Calculated properties

orthorhombic Fe3B | DFT (r2SCAN) | volume 10 Å³/atom
GaAsO4 (Cmcm, no. 63) | hybrid DFT (HSE06) | total magnetic moment per atom 0.0 μ_B/atom
PbNi4Nb (P4/nmm, no. 129) | DFT (r2SCAN) | total magnetic moment per atom 0.0 μ_B/atom
Zn5HgNb2 (P4/mmm, no. 123) | hybrid DFT (HSE06) | theoretical band-gap energy 0.0 eV
ReW5Si12 (Cmme, no. 67) | DFT (r2SCAN) | theoretical band-gap energy 0.0 eV
CaMg4O5 (R-3m) | DFT (r2SCAN) | ΔHf -3.0 eV per atom
Ti2Tm2O7 (Fd-3m, no. 227) | hybrid DFT (HSE06) | volume 11 Å³/atom
Au2Ta5TiHf2 (Pmma, no. 51) | DFT (PBEsol) | bulk modulus K 173 GPa
VLaO4 (Cmce, no. 64), silicon-on-vanadium substitution | r2SCAN, against HSE06's band edges | acceptor level above the VBM 1.66 eV | ionisation energy of the defect's deepest level with respect to the closer band edge 1.66 eV
In3SrK2B4SbN4 (P3m1, no. 156) | DFT (r2SCAN) | D_calc 3.56 g/cm^3 | energy of cohesion 4.74 eV per atom | DOS at EF 0.101 per eV per atom
KCrP (P4/nmm) | r2SCAN+rVV10 | D_calc 2.39 g/cm^3 | energy relative to the most stable decomposition products -11 meV/atom | energy of cohesion 3.20 eV per atom | DOS at EF 0.39 per eV per atom
Hf3Sc2S9 (P-3m1, no. 164) | r2SCAN+rVV10 | area-averaged γ of the equilibrium crystal shape (ECS) 0.58 J m-2 | area fraction of the dominant facet family in the Wulff shape 34 % | flatness of the equilibrium crystal shape 2.28 | particle elongation (Gibbs–Wulff construction) 1 | degree of sphericity of the equilibrium crystal habit 0.82 | nanoparticle formation energy (size 5 nm) -1.800 eV per atom
PbZnO2 (P3121) | DFT (r2SCAN) | ΔHf -1.3 eV per atom
Bi2Pt (I4/mmm, no. 139) | r2SCAN+rVV10 | ΔHf -0.1 eV per atom
RhPd5 (P-3m1) | DFT (r2SCAN) | ΔHf 0.0 eV per atom
NiN2O6 (P-1, no. 2), (1-22) surface | r2SCAN+U+rVV10 | E_surf 0.3 J m-2